[rev-vdW-DF2] CuAu-I ordered InGaAs2: atomic volume = 27 Å3/atom
[DFT (PBE)] AuIn5S8 (F-43m), on the lattice of AgIn5S8 (remark: doubtful): near-Fermi-level density of states (DOS, window half-width ≈ 0.4 eV) = 0.051 states/eV per atom
[DFT (PBEsol)] Ga-Al compound GaAl (No. 8): near-Fermi-level density of states (DOS, window half-width ≈ 0.2 eV) = 0.381 states/eV per atom
[r2SCAN meta-GGA] ScIn2GaO6 (R3), +2% biaxial strain in the (0001) plane: calculated lowest direct bandgap = 2.695 eV
[r2SCAN meta-GGA] HfZrTiSiO8 (No. 3), +1% biaxial strain in the (100) plane: cell parameter a = 5.338 Å, lattice parameter b = 5.471 Å, c = 5.624 Å, crystal density = 5.450 g/cm³, ⟨d_NN⟩ = 1.884 Å, shortest O–X distance (X in the first shell) = 1.798 Å
[optB88-vdW] W3MoS7Se (No. 156): atomic volume = 19 Å3/atom
[MACE-MPA-0 (machine-learned potential)] Fe3Co4Ni5 (P2/m): formation energy = 0.0 eV atom⁻¹
[r2SCAN meta-GGA] SrLaZnNbO6 (No. 216) (remark: doubtful: it includes the strain energy of another functional's geometry): formation energy = -3.0 eV atom⁻¹